DFT results

| Formula | Case | Functional | Remark | Change in transition-state energy from the clean surface, with both energies relative to the gas [eV] |
|---|---|---|---|---|
| reaction Ru(MeCp)2* + O* → Ru(cyclo[C(CH2)CHCHCHCH])(MeCp)* + OH* on Ru(0001) precovered with 7.5 O per nm² | A = 1.59 nm² | rev-vdW-DF2 | this method missed its lab check on clean surfaces' barriers; the clean surface's cell may differ in width | 0.81 |